Calculated properties

DFT (r2SCAN) gives CdP4 (P21/c) a formation energy per atom of -0.14 eV atom⁻¹.
DFT (r2SCAN) gives Co3 Ge4 Zr2 (Cmce, orthorhombic) a formation energy per atom of -0.47 eV atom⁻¹.
r2SCAN+rVV10 gives ordered Ag2Te0.5S2.5 (I4/m, tetragonal) a formation energy per atom of -0.06 eV atom⁻¹.
DFT (r2SCAN) predicts that N3 Y1 Zr2 (P-3m1, trigonal) has a formation energy per atom of -1.96 eV atom⁻¹.
Experiment gives ZnS (F-43m) a formation enthalpy of -205.98 kJ/mol (298 K, more stable of two crystalline forms). DFT (r2SCAN) gives 4H-ZnS a formation energy per atom of -0.98 eV atom⁻¹.
hybrid DFT (HSE06) predicts that Al1 La3 S6 (Cmc21, orthorhombic) has a formation energy per atom of -2.17 eV atom⁻¹.
DFT (r2SCAN) predicts that Mo1 Se4 Ti4 (I4/m, tetragonal) has a formation energy per atom of -1.12 eV atom⁻¹.
DFT (PBEsol) predicts that Y2Zr2N3 (R-3m) has a formation energy per atom of -1.61 eV atom⁻¹.
DFT (r2SCAN) predicts that Ga2 Li1 Mg1 Ni1 Zn1 (P3m1, trigonal) has a formation energy per atom of -0.23 eV atom⁻¹.
DFT (r2SCAN) predicts that Rh1 Si1 Zr4 (P4/mcc, tetragonal) has a formation energy per atom of -0.67 eV atom⁻¹.
DFT (r2SCAN) gives As1 Ge2 Ir1 Na1 (I4mm, tetragonal) a formation energy per atom of -0.26 eV atom⁻¹.
As measured, SnS (Pnma) has a formation enthalpy of -100 kJ/mol (298 K). optB86b-vdW predicts that alpha-SnS has a formation energy per atom of -0.54 eV atom⁻¹.
DFT (PBEsol) predicts that Sr2Ga (Pnma) has a formation energy per atom of -0.26 eV atom⁻¹.
DFT (r2SCAN) predicts that Hf1 Ti2 (P6/mmm, hexagonal) has a formation energy per atom of -0.02 eV atom⁻¹.
hybrid DFT (HSE06) predicts that Na2HgGeTe4 (I-42m) has a formation energy per atom of -0.50 eV atom⁻¹.
DFT (r2SCAN) predicts that Cu4FeGe2S7 (C2) has a formation energy per atom of -0.45 eV atom⁻¹.
r2SCANh gives LaZrSbO6 (P312) a formation energy per atom of -2.94 eV atom⁻¹.
DFT (r2SCAN) predicts that C1 Sc2 (P-3m1, trigonal) has a formation energy per atom of -0.55 eV atom⁻¹.
Experiment gives Ca1 O3 Si1 (β, wollastonite, triclinic, P-1) a formation enthalpy of -1583 kJ/mol, or -3.281 eV/atom (298 K). DFT (r2SCAN) predicts that Ca1 O3 Si1 (Imma, orthorhombic) has a formation energy per atom of -3.08 eV atom⁻¹.
r2SCAN+rVV10 gives ordered Ta0.5Nb0.5S2 (Pm, monoclinic) a formation energy per atom of -1.22 eV atom⁻¹.
DFT (r2SCAN) gives Fe2 Mn3 (R-3m, rhombohedral) a formation energy per atom of 0.16 eV atom⁻¹.
DFT (r2SCAN) gives Ga8 O14 Si1 (Pmc21, orthorhombic) a formation energy per atom of -2.12 eV atom⁻¹.
DFT (r2SCAN) predicts that Mn3Co4Ge (I4/mmm) has a formation energy per atom of -0.19 eV atom⁻¹.
DFT (r2SCAN) predicts that Co1 Ni1 Y1 (Imma, orthorhombic) has a formation energy per atom of -0.20 eV atom⁻¹.